revPBE predicts that a neutral interstitial O atom in AlGa2N3 (No. 44) (30-atom cell, μi = μi(pure element)) (remark: doubtful: it includes the strain energy of another functional's geometry) has a formation energy of 2.4 eV.

DFT (LDA) predicts that a two-dimensional structure of ZnCuAsBr (No. 160) (2 ML) has a density of states within about 0.2 eV of the Fermi level of 0.251 states/eV per atom.

DFT-PBEsol gives Sb substituting for W in VWN2 (Pmm2) (1 in 8) a lattice constant a of 2.780 Å, a lattice constant b of 2.821 Å, a lattice constant c of 4.852 Å, a mean distance from the doped site to its 6 nearest neighbours of 2.301 Å and a change in volume per atom of 2.583 %.

HSE06@PBE predicts that a two-dimensional structure of silver(I) nitrite (No. 44) (2 ML) has a calculated smallest direct gap of 3.208 eV.

DFT-PBEsol gives LiCd (R-3m) a formation energy of -0.2 eV per atom.

rev-vdW-DF2 gives a sheet of HfSn2S5Se (Cm) (1 layer) an electron affinity of 5.7 eV.

DFT-PBE gives ordered W0.5Mo0.5Sb (No. 187) a bulk modulus of 146 GPa.

DFT-PBEsol gives the (010) surface of ZrTiC2 (Pmmn) (9.1 Å film) a calculated band gap of 0.0 eV.

DFT (LDA) predicts that the (11-20) surface of MgCdZn2O4 (P3m1) (6.5 Å film) has a mean distance to the nearest neighbour of 1.918 Å, a distance between the film's outermost nuclei of 5.535 Å and a shortest distance between two atoms of 1.834 Å.

DFT-r2SCAN predicts that ordered Sn0.5Si1.5Ge3Pb (No. 157) has a lattice constant a of 7.191 Å, a lattice constant c of 6.906 Å, a density of 5.655 g/cm³, a mean distance to the nearest neighbour of 2.516 Å and a shortest distance between two atoms of 2.471 Å.

MACE-MPA-0 (machine-learned potential) gives the (110) face of Cu2ZrSc (No. 123) (d_slab = 9.0 Å) a surface energy of 1.3 J/m².

PBEsol+U gives the (100) face of rutile vanadium(IV) oxide (d_slab = 11.5 Å) (remark: doubtful: it includes the strain energy of another functional's geometry) a surface energy of 0.5 J/m².